Relaxed structures from a DFT study of Be on Ga's site at the perfect screw dislocation in GaAs (F-43m)

They can include metastable forms and reference structures, such as a clean host or a free molecule. Learned potentials proposed many of the starting structures, and made any amorphous part.

The defect in the dipole's cell (As288BeGa287), relaxed in r2SCAN:
576
Lattice="21.2493 -19.6576 2.0034 20.655 19.6576 -2.0062 0 0 16.0337" pbc="T T T"
Ga 30.108 10.23 -0.975
As 27.778 9.461 -0.76
Ga 13.837 6.895 -0.677
As 13.841 9.348 -0.748
As 25.47 6.177 -0.568
Ga 16.154 10.181 -0.599
Ga 23.125 10.258 -0.572
As 16.151 12.634 -0.563
Ga 25.429 13.556 -0.597
As 18.511 6.123 -0.507
Ga 20.822 6.962 -0.491
As 20.811 9.419 -0.534
As 23.114 12.716 -0.511
Ga 18.457 13.474 -0.476
Ga 18.542 3.67 -0.361
As 18.435 15.928 -0.329
Ga 20.732 16.781 -0.3
Ga 40.724 0.398 0.023
As 20.66 19.231 -0.032
Ga 5.787 0.484 0.109
Ga 30.038 0.505 0.264
As 25.723 -3.652 0.38
Ga 14.122 -2.954 0.382
Ga 28.055 -2.825 0.437
As 5.687 2.925 0.383
Ga 35.966 3.593 0.431
As 33.664 2.707 0.601
Ga 8.002 3.702 0.618
As 11.853 -3.882 0.692
As 8.008 6.168 0.731
As 30.411 -6.926 0.824
Ga 11.811 -6.298 0.772
Ga 31.291 6.949 0.902
As 10.334 9.411 0.977
As 31.292 9.409 0.98
As 9.46 -6.971 1.116
Ga 10.328 6.95 1.06
Ga 32.708 -6.072 1.182
As 32.644 -3.592 1.16
As 28.947 6.238 1.208
Ga 12.662 10.194 1.202
As 12.726 2.787 1.329
Ga 28.966 3.811 1.28
Ga 26.618 10.276 1.288
As 15.016 6.093 1.372
Ga 24.307 6.993 1.445
As 17.323 9.378 1.423
As 24.298 9.451 1.416
As 26.616 12.739 1.359
Ga 14.973 13.454 1.426
Ga 7.039 -2.767 1.524
Ga 15.029 3.636 1.52
As 21.994 6.153 1.521
Ga 17.331 6.923 1.474
Ga 19.636 10.216 1.472
As 19.624 12.671 1.522
Ga 21.932 13.512 1.518
As 4.738 -3.64 1.581
Ga 34.975 -2.944 1.569
As 26.671 2.9 1.574
As 10.711 -0.567 1.659
As 19.714 2.85 1.679
Ga 22.018 3.696 1.664
As 21.896 15.966 1.677
As 34.885 -0.491 1.9
Ga 12.944 0.371 1.917
Ga 26.621 0.429 1.898
As 17.505 -0.451 2.024
As 24.35 -0.398 1.981
Ga 2.28 0.438 2.001
Ga 19.8 0.402 1.97
Ga 37.204 0.366 2.002
As 6.956 -0.331 2.093
As 20.005 -16.808 2.293
Ga 22.306 -15.953 2.307
As 22.208 -3.69 2.285
Ga 17.573 -2.904 2.276
Ga 24.516 -2.84 2.319
As 22.284 -13.498 2.445
As 19.925 -6.988 2.442
Ga 22.236 -6.144 2.445
As 15.271 -3.751 2.404
As 37.165 2.809 2.387
Ga 4.532 3.733 2.405
Ga 17.621 -12.749 2.492
Ga 24.594 -12.659 2.517
As 17.619 -10.288 2.544
As 24.595 -10.2 2.546
Ga 19.933 -9.446 2.492
Ga 15.28 -6.206 2.54
As 15.306 -13.594 2.592
As 26.916 -6.9 2.602
As 29.277 -3.623 2.604
Ga 10.611 -2.914 2.611
Ga 26.908 -9.354 2.677
As 9.174 3.016 2.72
Ga 32.481 3.626 2.731
Ga 12.967 -9.479 2.759
As 12.97 -7.028 2.772
Ga 29.25 -6.088 2.775
As 32.478 6.095 2.834
Ga 30.048 0.588 2.873
Ga 30.114 10.245 3.036
Ga 9.073 0.611 3.065
As 11.521 6.114 3.133
As 33.91 -7.012 3.18
Ga 8.289 -6.101 3.185
As 30.135 2.994 3.243
Ga 11.522 3.647 3.228
Ga 31.603 -2.927 3.297
Ga 13.838 6.926 3.332
Ga 27.789 7 3.268
As 13.827 9.387 3.261
As 27.786 9.458 3.263
As 8.313 -3.629 3.359
As 25.472 6.183 3.442
Ga 16.149 10.193 3.409
Ga 23.122 10.25 3.436
As 16.14 12.648 3.443
Ga 25.426 13.547 3.403
As 18.504 6.112 3.501
Ga 20.817 6.955 3.516
As 20.808 9.411 3.474
As 23.112 12.706 3.495
Ga 18.45 13.483 3.533
As 36.205 -3.751 3.552
Ga 3.541 -2.835 3.645
As 16.218 2.812 3.584
Ga 18.53 3.656 3.649
Ga 25.498 3.726 3.562
Ga 38.506 -2.909 3.688
As 23.192 2.885 3.686
As 18.417 15.939 3.681
Ga 20.719 16.788 3.713
As 38.451 -0.456 3.944
As 27.927 -0.336 3.877
As 3.384 -0.395 3.989
As 20.966 -0.423 3.997
Ga 16.265 0.373 3.967
Ga 23.246 0.434 3.969
Ga 33.897 0.359 4.048
Ga 40.742 0.399 3.998
As 20.632 19.238 3.993
As 13.936 -0.48 4.068
Ga 5.651 0.441 4.073
As 23.479 -16.771 4.287
Ga 18.819 -16.003 4.327
As 18.743 -3.725 4.292
Ga 21.046 -2.874 4.262
As 31.67 -0.585 4.299
Ga 18.763 -6.181 4.441
As 25.702 -3.636 4.39
Ga 14.078 -2.926 4.389
Ga 28.01 -2.772 4.446
As 5.708 2.909 4.393
As 18.8 -13.544 4.475
As 25.761 -13.471 4.527
Ga 21.111 -12.698 4.457
As 21.106 -10.24 4.499
Ga 23.421 -9.398 4.534
As 16.454 -7.021 4.529
As 23.415 -6.939 4.474
Ga 35.98 3.627 4.455
Ga 14.144 -12.767 4.64
Ga 16.457 -9.478 4.565
Ga 25.733 -6.096 4.562
As 33.679 2.778 4.641
Ga 28.074 -12.648 4.698
As 14.146 -10.313 4.712
As 28.077 -10.196 4.704
As 11.744 -3.662 4.678
Ga 7.995 3.837 4.679
As 30.414 -6.962 4.847
Ga 11.759 -6.148 4.772
As 7.986 6.259 4.755
Ga 30.403 -9.414 4.933
Ga 31.286 6.933 4.902
As 10.338 9.417 4.992
As 31.289 9.396 4.982
As 9.451 -6.948 5.133
Ga 10.332 6.961 5.069
Ga 32.769 -6.292 5.193
As 28.966 6.153 5.232
As 32.801 -3.878 5.264
Ga 28.969 3.684 5.344
Ga 12.665 10.189 5.252
Ga 26.607 10.284 5.292
As 12.719 2.737 5.367
As 15.009 6.079 5.376
As 17.321 9.375 5.426
As 24.294 9.445 5.425
As 26.6 12.737 5.37
Ga 7.058 -2.81 5.498
Ga 15.026 3.613 5.536
As 21.989 6.154 5.528
Ga 17.326 6.917 5.481
Ga 24.301 6.987 5.455
Ga 19.635 10.215 5.478
As 19.627 12.673 5.526
Ga 14.978 13.446 5.45
Ga 21.938 13.517 5.522
As 4.744 -3.657 5.581
Ga 35.071 -2.963 5.583
As 26.65 2.917 5.585
Ga 9.038 0.558 5.672
As 19.713 2.849 5.684
Ga 22.018 3.699 5.668
As 21.905 15.973 5.678
As 35.137 -0.511 5.931
Ga 19.784 0.399 5.947
Ga 26.759 0.474 5.862
As 17.5 -0.46 5.971
As 6.83 -0.389 6.023
As 24.448 -0.381 5.987
Ga 2.272 0.437 6.048
Ga 37.376 0.37 6.016
Ga 12.849 0.331 6.132
As 20.005 -16.81 6.295
Ga 22.305 -15.961 6.309
As 22.217 -3.68 6.303
Ga 17.565 -2.909 6.27
Ga 24.523 -2.826 6.343
As 15.264 -3.76 6.384
As 37.194 2.807 6.388
Ga 4.528 3.731 6.388
As 22.286 -13.504 6.451
Ga 17.628 -12.736 6.504
Ga 24.596 -12.661 6.526
Ga 19.937 -9.438 6.504
As 19.931 -6.98 6.456
Ga 15.277 -6.215 6.534
Ga 22.244 -6.137 6.458
As 15.316 -13.571 6.612
As 17.624 -10.277 6.557
As 24.59 -10.206 6.554
As 26.904 -6.925 6.606
As 29.229 -3.651 6.593
Ga 12.962 -9.485 6.732
Ga 26.909 -9.381 6.681
As 12.96 -7.028 6.719
As 9.168 2.872 6.653
Ga 29.226 -6.107 6.781
Ga 10.609 -3.014 6.824
Ga 32.437 3.635 6.78
As 32.462 6.102 6.849
As 31.65 -0.595 6.9
Ga 30.109 10.23 7.041
As 10.694 -0.588 7.081
As 11.506 6.106 7.137
Ga 8.268 -6.109 7.205
Ga 31.571 -3.019 7.164
Ga 11.477 3.644 7.204
Ga 27.779 7.013 7.244
As 33.911 -7.019 7.267
As 30.129 2.859 7.332
Ga 13.836 6.896 7.341
As 13.838 9.35 7.274
As 27.778 9.461 7.256
As 8.27 -3.651 7.399
As 25.47 6.176 7.449
Ga 16.153 10.179 7.419
Ga 23.125 10.258 7.444
Ga 25.43 13.555 7.419
As 18.511 6.123 7.509
Ga 20.823 6.962 7.526
As 20.811 9.419 7.483
As 16.151 12.633 7.456
As 23.114 12.716 7.505
Ga 18.458 13.474 7.541
As 36.209 -3.76 7.605
Ga 3.555 -2.827 7.646
As 16.242 2.818 7.599
Ga 25.491 3.719 7.599
Ga 38.506 -2.912 7.718
As 23.182 2.885 7.692
Ga 18.542 3.67 7.655
As 18.429 15.928 7.694
Ga 20.729 16.781 7.72
Ga 33.802 0.315 7.857
Ga 23.238 0.433 7.944
As 38.446 -0.463 8.02
As 3.483 -0.382 8.002
As 20.939 -0.419 7.991
As 27.796 -0.394 7.968
Ga 16.428 0.381 7.971
Ga 40.725 0.398 8.041
As 20.658 19.231 7.986
As 14.187 -0.503 8.056
Ga 5.786 0.484 8.126
As 23.471 -16.768 8.299
Ga 18.834 -15.992 8.336
As 18.728 -3.719 8.299
Ga 21.032 -2.87 8.27
Ga 30.008 0.544 8.334
Ga 18.754 -6.176 8.449
As 25.709 -3.654 8.405
Ga 14.123 -2.954 8.398
As 5.686 2.924 8.401
Ga 35.978 3.603 8.447
As 18.808 -13.539 8.482
As 25.763 -13.47 8.539
Ga 21.117 -12.697 8.464
As 21.109 -10.241 8.507
Ga 23.422 -9.4 8.545
As 16.442 -7.014 8.539
As 23.415 -6.945 8.485
Ga 28.029 -2.816 8.507
Ga 16.447 -9.473 8.575
Ga 25.731 -6.109 8.575
As 33.673 2.727 8.619
Ga 8.001 3.701 8.636
Ga 14.132 -12.751 8.653
Ga 28.07 -12.626 8.742
As 14.126 -10.286 8.721
As 28.077 -10.178 8.73
As 11.853 -3.881 8.708
As 8.008 6.167 8.75
Ga 11.811 -6.298 8.788
Ga 30.41 -9.403 8.948
As 30.405 -6.941 8.855
Ga 31.291 6.95 8.92
As 10.334 9.408 9
As 31.293 9.41 8.997
As 9.46 -6.971 9.133
Ga 10.328 6.948 9.079
Ga 32.714 -6.14 9.22
As 28.945 6.248 9.229
Ga 12.661 10.19 9.232
As 32.689 -3.661 9.327
As 12.726 2.787 9.346
Ga 28.959 3.824 9.305
Ga 26.618 10.276 9.304
As 15.016 6.093 9.39
As 17.323 9.378 9.44
As 24.298 9.451 9.432
As 26.616 12.739 9.375
Ga 14.975 13.453 9.445
Ga 7.038 -2.768 9.541
Ga 15.029 3.636 9.537
As 21.994 6.153 9.538
Ga 17.331 6.923 9.49
Ga 24.307 6.994 9.461
Ga 19.636 10.216 9.488
As 19.624 12.671 9.539
Ga 21.932 13.512 9.534
As 4.737 -3.641 9.597
Ga 35.023 -2.934 9.604
As 26.67 2.898 9.594
As 10.711 -0.567 9.676
As 19.714 2.85 9.696
Ga 22.018 3.696 9.682
As 21.896 15.966 9.694
As 34.881 -0.487 9.928
Ga 12.944 0.371 9.934
Ga 26.621 0.426 9.924
As 17.505 -0.451 10.04
As 24.349 -0.399 10.001
Ga 2.279 0.437 10.019
Ga 19.8 0.402 9.987
Ga 37.205 0.367 10.024
As 6.956 -0.331 10.11
As 20.005 -16.808 10.309
Ga 22.307 -15.953 10.324
As 22.208 -3.689 10.307
Ga 17.573 -2.904 10.292
As 15.271 -3.751 10.42
Ga 24.516 -2.84 10.352
As 37.167 2.81 10.405
Ga 4.531 3.733 10.422
As 22.284 -13.498 10.462
Ga 17.624 -12.746 10.509
Ga 24.594 -12.659 10.534
Ga 19.934 -9.444 10.51
As 19.925 -6.987 10.459
Ga 22.236 -6.143 10.464
As 15.31 -13.588 10.608
As 17.62 -10.286 10.561
As 24.594 -10.2 10.564
As 26.916 -6.898 10.623
Ga 15.28 -6.206 10.556
As 29.278 -3.619 10.643
Ga 10.611 -2.914 10.628
Ga 26.908 -9.353 10.697
As 9.174 3.016 10.737
Ga 12.967 -9.479 10.776
As 12.97 -7.028 10.789
Ga 29.25 -6.086 10.808
Ga 32.482 3.629 10.758
Ga 30.039 0.591 10.946
As 32.479 6.097 10.851
Ga 9.074 0.611 11.082
Ga 30.114 10.245 11.053
As 33.911 -7.017 11.227
Ga 8.289 -6.102 11.201
Ga 11.522 3.646 11.246
As 11.521 6.113 11.151
As 30.134 3.003 11.264
Ga 27.787 7.004 11.289
As 13.829 9.384 11.284
As 27.785 9.461 11.282
As 8.313 -3.63 11.375
Ga 31.587 -2.928 11.43
Ga 13.839 6.924 11.352
Ga 16.15 10.193 11.426
Ga 25.426 13.546 11.42
As 18.504 6.112 11.517
As 25.471 6.184 11.46
Ga 20.817 6.955 11.532
As 20.808 9.411 11.49
Ga 23.122 10.25 11.453
As 16.141 12.647 11.463
As 23.113 12.707 11.511
As 36.198 -3.755 11.599
As 16.218 2.812 11.601
Ga 25.497 3.727 11.581
Ga 18.45 13.482 11.551
Ga 38.499 -2.91 11.717
Ga 3.541 -2.835 11.661
As 23.191 2.886 11.703
Ga 18.53 3.656 11.665
As 18.42 15.938 11.702
Ga 20.72 16.788 11.731
As 27.919 -0.355 11.9
As 38.448 -0.457 11.966
As 3.385 -0.395 12.006
As 20.966 -0.423 12.015
Ga 16.265 0.372 11.984
Ga 23.246 0.435 11.989
Ga 40.739 0.398 12.017
As 20.633 19.238 12.01
As 13.936 -0.481 12.085
Ga 5.651 0.441 12.09
Ga 33.886 0.352 12.089
As 23.479 -16.771 12.304
Ga 18.821 -16.002 12.345
As 18.741 -3.725 12.31
Ga 21.043 -2.874 12.281
As 25.72 -3.632 12.413
Ga 14.078 -2.926 12.406
As 31.66 -0.582 12.372
As 5.708 2.91 12.41
As 18.8 -13.544 12.492
As 25.761 -13.47 12.545
Ga 21.112 -12.698 12.475
As 21.107 -10.239 12.516
As 16.454 -7.021 12.546
As 23.417 -6.938 12.491
Ga 18.763 -6.18 12.458
Ga 28.048 -2.796 12.533
Ga 35.981 3.627 12.474
Ga 16.457 -9.477 12.582
Ga 23.422 -9.396 12.552
Ga 25.733 -6.09 12.586
Ga 14.146 -12.766 12.659
Ga 28.073 -12.646 12.716
As 14.146 -10.312 12.729
As 28.077 -10.195 12.722
As 11.744 -3.662 12.694
As 33.681 2.776 12.66
Ga 7.995 3.838 12.696
Ga 11.76 -6.148 12.789
As 7.987 6.26 12.772
As 30.416 -6.957 12.871
Ga 31.286 6.933 12.921
Ga 30.401 -9.406 12.953
As 10.338 9.421 13.008
As 31.289 9.396 12.999
As 9.451 -6.947 13.15
Ga 10.332 6.965 13.085
Ga 32.761 -6.24 13.223
As 28.966 6.154 13.251
Ga 12.663 10.2 13.269
Ga 26.606 10.285 13.311
As 32.716 -3.843 13.43
As 12.719 2.737 13.384
Ga 28.969 3.684 13.366
As 15.011 6.076 13.393
As 17.322 9.375 13.443
As 24.293 9.446 13.442
As 26.6 12.739 13.387
Ga 7.059 -2.81 13.515
As 21.988 6.154 13.545
Ga 17.327 6.917 13.498
Ga 24.3 6.988 13.472
Ga 19.636 10.215 13.494
As 19.628 12.673 13.542
Ga 14.972 13.451 13.467
Ga 21.939 13.516 13.539
As 4.745 -3.657 13.597
Ga 35.011 -2.979 13.617
As 26.649 2.917 13.601
Ga 15.027 3.611 13.553
Ga 9.038 0.558 13.689
As 19.713 2.85 13.701
Ga 22.017 3.7 13.685
As 21.909 15.973 13.694
Ga 26.76 0.474 13.882
As 17.5 -0.46 13.987
As 35.132 -0.523 13.96
As 6.831 -0.388 14.04
As 24.449 -0.382 14.004
Ga 19.783 0.399 13.964
Ga 37.365 0.367 14.036
Ga 12.849 0.331 14.149
Ga 2.272 0.438 14.064
As 20.004 -16.81 14.314
Ga 22.306 -15.96 14.327
As 22.218 -3.68 14.32
Ga 17.563 -2.909 14.287
As 15.263 -3.76 14.401
Ga 24.526 -2.829 14.359
As 37.191 2.805 14.408
Ga 4.528 3.733 14.404
As 22.287 -13.502 14.468
Ga 17.628 -12.736 14.521
Ga 24.598 -12.656 14.543
Ga 19.937 -9.438 14.521
As 19.93 -6.98 14.473
Ga 22.243 -6.137 14.474
As 15.316 -13.571 14.629
As 17.625 -10.277 14.574
As 24.595 -10.2 14.571
As 26.918 -6.91 14.621
Ga 15.277 -6.215 14.551
As 29.363 -3.598 14.613
Ga 12.962 -9.485 14.75
Ga 26.914 -9.367 14.697
As 12.96 -7.029 14.736
As 9.169 2.873 14.669
Ga 29.233 -6.046 14.789
Ga 10.609 -3.014 14.841
Ga 32.438 3.631 14.797
As 32.462 6.098 14.866
As 31.65 -0.765 14.961
Be 31.564 -3.011 15.147
As 10.694 -0.588 15.098
Ga 8.268 -6.109 15.223
Ga 11.477 3.644 15.22
As 11.506 6.106 15.153
As 33.906 -7.011 15.285
As 30.136 2.839 15.341
Ga 27.779 7.012 15.263
As 8.27 -3.651 15.416
As 36.205 -3.758 15.62
As 16.242 2.818 15.617
Ga 25.491 3.72 15.615
Ga 38.499 -2.913 15.734
Ga 3.557 -2.827 15.662
As 23.182 2.885 15.708
Ga 33.753 0.279 15.87
As 38.447 -0.464 16.035
As 3.484 -0.382 16.018
As 20.939 -0.419 16.007
As 27.799 -0.393 15.982
Ga 16.428 0.381 15.988
Ga 23.237 0.433 15.958
As 14.187 -0.503 16.073
As 23.472 -16.767 16.316
As 18.726 -3.719 16.316
Ga 21.03 -2.87 16.284
Ga 18.831 -15.994 16.355
As 18.808 -13.54 16.499
Ga 21.116 -12.697 16.48
As 21.11 -10.241 16.523
As 23.416 -6.944 16.5
Ga 18.753 -6.176 16.466
As 25.765 -13.468 16.556
Ga 16.447 -9.474 16.592
Ga 23.423 -9.399 16.56
As 16.441 -7.014 16.556
Ga 25.733 -6.106 16.584
Ga 14.131 -12.752 16.671
As 14.126 -10.287 16.738
As 28.081 -10.172 16.745
Ga 28.071 -12.622 16.758
Ga 30.412 -9.386 16.96
